Simulation summary

Crystal & System & Method & ⁶⁹Ga nuclear quadrupole coupling eQV_zz/h [MHz] & Asymmetry parameter of the electric-field-gradient (EFG) tensor & Spin-up minus spin-down electron count in the atom's Voronoi cell [electrons] & p contribution to the site's PAW-sphere spin magnetisation [electrons] & d contribution to the site's PAW-sphere spin magnetisation [electrons] \\
\hline
wurtzite GaN & (In$_{Ga}$–v$_{N}$) defect complex, charge +2, spin 1/2, about Cs symmetry, nucleus: Ga with 3 N at 1.88 to 1.89 Å, 3.32 Å from the atom with the most spin, mean of 2 alike & HSE06 & 90.7 & 0.03 & 0.118 & 0.026 & 0.007 \\